Within r²SCAN, Ca2Rh3PdGa4 in P-4m2 is found to have an ε_2 at 3 eV excluding the intraband (Drude) term of 8.8 and an ε_2 at 5 eV excluding the intraband (Drude) term of 4.2.